We ran DFT (r2SCAN) on InP (F-43m) with Hf on 3.12% of the In sites (6.1×10²⁰ cm⁻³) (periodic array of neutral dopants, at the undoped r2SCAN+rVV10 lattice, no spin-orbit coupling) (remark: not checked against measurements; dopant states pin the Fermi level, so the carrier count is an estimate) and found that its majority-channel Hf d-level centroid in the conduction band, E − E_VBM is 1.72 eV, its lower band edge of the majority-channel Hf d resonance in the conduction band with respect to the VBM is 1.63 eV, its top of the Hf d level in the majority-spin channel of the conduction band above the valence band maximum is 1.84 eV, its filling of the majority-spin hafnium d level in the conduction band is 43 % and its Hf-projected weight of the spin-majority Hf d states in the conduction band is 53 %.